AuAsTe₄ [C2/m] (+1.5% strain along the [100] axis, no transverse cell relaxation) was studied in GGA-PBEsol, where its density of states within about 0.2 eV of the Fermi energy equals 0.506 states/eV per atom, its elastic strain energy equals 1.667 meV/atom and its σ (uniaxial, tension positive) equals 1.354 GPa.

Pd5In [R32] (on the lattice of Ag5In) was studied in HSE06 hybrid DFT, where its density of states within about 0.2 eV of the Fermi energy equals 0.469 states/eV per atom.

Within r2SCAN meta-GGA, VRu₂Si [P4/mmm] is found to have a density of states within about 0.2 eV of the Fermi energy of 0.669 states/eV per atom, an average v_F of 3.778 10⁵ m/s, a free-carrier plasma energy averaged over all directions of 5.056 eV, a ħω_p,ab of 5.866 eV, a c-axis unscreened plasma energy of 2.804 eV and a bulk resistivity × MFP, directional mean of 9.424 10⁻¹⁶ Ω m².

Mg₄Al [Immm] was studied in BEEF-vdW, where its density of states within about 0.2 eV of the Fermi energy equals 0.405 states/eV per atom.

HfSiC₂ [Pmn2₁] was studied in mBEEF, where its density of states within about 0.2 eV of the Fermi energy equals 0.141 states/eV per atom.

Within LAK, HfNb₂C₂ [R3̄m] is found to have a density of states within about 0.2 eV of the Fermi energy of 0.234 states/eV per atom.

Within DFT-LDA, BaAsF [Cmcm] (remark: doubtful) is found to have a density of states within about 0.2 eV of the Fermi energy of 0.168 states/eV per atom.

Nb₅VSn₂ [P4̄m2] was studied in HISS+SOC, where its density of states within about 0.2 eV of the Fermi energy equals 0.973 states/eV per atom.

Within GGA-PBEsol, TiAu₄ [I4/m] (ε_[100] = -1.5%, uniaxial) is found to have a density of states within about 0.2 eV of the Fermi energy of 0.698 states/eV per atom, an elastic strain energy of 1.250 meV/atom and a σ (uniaxial, tension positive) of -1.376 GPa.

MnWB₄ [Immm] was studied in r2SCAN meta-GGA, where its density of states within about 0.2 eV of the Fermi energy equals 0.417 states/eV per atom, its degree of spin polarisation around E_F equals 26.93 % and its max. atomic spin moment m_s equals 3.459 μ_B.

LaCoNiAs₂ [I4̄m2] was studied in optB86b-vdW, where its density of states within about 0.2 eV of the Fermi energy equals 0.932 states/eV per atom, its degree of spin polarisation around E_F equals -40.14 % and its max. atomic spin moment m_s equals 0.506 μ_B.

Ga3BN2P2 [P3m1] was studied in GGA-PBEsol, where its density of states within about 0.2 eV of the Fermi energy equals 0.059 states/eV per atom, its Hill-averaged shear modulus G_H equals 75.32 GPa, its polycrystalline Young's modulus (Hill) equals 190.6 GPa, its c11 equals 235.2 GPa, its c12 equals 83.96 GPa and its c13 equals 64.69 GPa.